Simulation summary

With RPBE, we obtain for carbon interstitial migration in cobalt [No. 194] (spin-polarized (FM), top saddle along the in-plane (001) migration path, CN(C–Co) = 6) a lower vibrational energy ħω of C perpendicular to the migration path (host atoms fixed) of 34 meV and a vibrational quantum of C for the higher of two modes orthogonal to the reaction coordinate (rigid host) of 119 meV.

With r2SCAN, we obtain for one C atom captured by the Ta monovacancy in ditantalum nitride [No. 162] (5 Ta neighboring C, with off-lattice displacement of host N) an energy quantum of the softest of the three localised carbon vibrations with the host held fixed of 56 meV, a ħω_2 of C in the frozen host (ω1 ≤ ω2 ≤ ω3) of 87 meV and an energy of the highest of the three local vibrational modes of C in a frozen host lattice of 89 meV.

With r2SCAN, we obtain for carbon interstitial migration in titanium disilicide [No. 63] (rate-limiting transition state for 3D diffusion, C with 3 Si and 2 Ti neighbors) a lower vibrational energy ħω of C perpendicular to the migration path (host atoms fixed) of 46 meV and a vibrational quantum of C for the higher of two modes orthogonal to the reaction coordinate (rigid host) of 98 meV.

With r2SCAN, we obtain for interstitial C in Mo3Al [Pm-3n] (most stable site, C next to 4 Mo and 2 Al) an energy quantum of the softest of the three localised carbon vibrations with the host held fixed of 38 meV, a ħω_2 of C in the frozen host (ω1 ≤ ω2 ≤ ω3) of 41 meV and an energy of the highest of the three local vibrational modes of C in a frozen host lattice of 125 meV.

With r2SCAN, we obtain for an interstitial carbon atom in osmium [No. 194] (lowest-energy site, C coordinated by 6 Os) an energy quantum of the softest of the three localised carbon vibrations with the host held fixed of 70 meV, a ħω_2 of C in the frozen host (ω1 ≤ ω2 ≤ ω3) of 87 meV and an energy of the highest of the three local vibrational modes of C in a frozen host lattice of 87 meV.